formula  symmetry  case  method  calculated band gap [eV]
Ca2SnGeF8  P4mm, no. 99  at 3 GPa  HSE06 hybrid DFT  4.55